Computed values

compound; case; theory; remark; result
the gas-phase dissociative electron attachment e⁻ + Co(SiH3)(CO)4 → Co(SiH3)(CO)3⁻ + CO; -; B2GP-PLYP-D3(BJ)//ωB97X-D3(BJ); "not checked against measurements; the double hybrid and the other functionals disagree; spin-contaminated"; thermochemical threshold at 0 K 1.43 eV
one Nb atom on free-standing pristine monolayer GaS; -; rev-vdW-DF2 on r²SCAN+rVV10 geometries; "the same calculation in r2SCAN+rVV10 missed its lab check; the top is a crossing of two electronic states; the highest hop lies on one face, not in the crossing"; transition-state energy relative to the isolated atom, for passage through the sheet -1.70 eV
a-HfO2 with a surface OH coverage of 6.7 per nm²; "methoxo(methyl)bis(methylcyclopentadienyl)hafnium adsorbed on a full inhibitor layer of trimethoxy(propyl)silane (bound by Si(nPr)(OMe)3 + H* → SiC5H13O2* + CH4O; 2.5 per nm²), less one molecule per cell,, 1.19 nm² cell"; transition-state theory on r²SCAN+rVV10; "not checked against measurements; one patch of a glass that a learned potential made; with estimated vibrations"; "Arrhenius activation energy E_a,des for desorption of the intact molecule, T = 250 °C 0.99 eV; log10(A_des / s⁻¹) for molecular desorption at 250 °C 18.8; log10 of the rate constant for non-dissociative desorption in s⁻¹ at 150 °C 6.9; log10 of the rate constant for non-dissociative desorption in s⁻¹ at 250 °C 9.2; log10 of the rate constant for non-dissociative desorption in s⁻¹ at 350 °C 10.7"
N2 adsorbed on the Al/Ni-terminated NiAl(110) surface; -; rev-vdW-DF2; -; "shortest adsorbate-to-substrate N–Ni bond distance 1.85 Å; N-N bond length of the adsorbed species 1.12 Å"
the reaction HCOOH* → CHOH* + O* on Rh(211); -; optB88-vdW//rev-vdW-DF2; not checked against measurements; surface reaction energy ΔE, each adsorbate in its own cell -0.10 eV
gas-phase dissociative electron attachment e⁻ + SnMe3(Me-amd) → SnMe2(Me-amd)⁻ (rearranged) + CH3; Me-amd: N,N'-dimethylacetamidinato; ωB97M-V//ωB97X-D3(BJ); not checked against measurements; thermochemical threshold at 0 K 1.04 eV
HCl adsorbed on Cl-precovered Mo(110) with 5.3 Cl atoms per nm²; 1.12 nm² cell; rev-vdW-DF2; "this method missed its lab check on clean surfaces; an adsorbed state may be short-lived"; "adsorption energy (negative values indicate binding) -0.28 eV; ΔE_ads relative to the clean surface (positive = weaker adsorption) 0.08 eV"
first transition state in the aqueous cleavage of the Si-O bond of Si(CH3)2(OH)-OSiH3 (a cluster model of a low-k organosilicate) by F⁻; "3 further explicit waters, etchant at 1 mol/L, associative path; at this point: Si-F forms"; B3LYP-D4/C-PCM; -; "distance between the central Si and the leaving O 1.724 Å; magnitude of the unstable-mode frequency 140 cm⁻¹; internuclear distance of the nascent Si–F bond 2.191 Å; ∠(forming bond, bond to LG) 171 °"
antipolar o-Hf0.5Zr0.5O2 (Pbca) with 6.25% Fe cation substitution compensated by 1.56% vacancies on the O sublattice; stress-free, one quasi-random Hf15Zr15Fe2O63 cell; r²SCAN+rVV10; not checked against measurements; energy relative to the polar orthorhombic Pca2_1 phase -10.6 meV per formula unit
the aqueous conversion of [Mg(NH2OH)(H2O)5]²⁺ (octahedral, singlet, ligand bound by 1 O on N, protonated at amine N) to [Mg(NH2OH)(H2O)5]²⁺ (octahedral, singlet, ligand bound by 1 amine N, protonated at O on N); ligand, in any protonation state: hydroxylamine; PBE0-D3(BJ)/SMD//B3LYP-D4 with no outer waters; not checked against measurements; Gibbs energy change under standard-state conditions at 25 °C -2.3 kJ mol⁻¹
α-PbO2-type TiO2 with 2 Al for Ti and 1 O vacancy in 12 formula units; lowest arrangement found, stress-free; r²SCAN+rVV10; "this method missed its lab check; these methods wrongly put other TiO2 phases below rutile; the α-PbO2-type cell's phonons weren't tested"; E_rel (rutile reference) 2.6 meV per formula unit
breakdown of W(OH)Cl4 already adsorbed on tungsten (110) into WCl4* and OH*; -; rev-vdW-DF2; this method missed its lab check; activation barrier relative to the adsorbed reactant 0.15 eV